HSE run on B3Al2P2Sb3 [R3m] finished: electron band mass = 0.34 m_0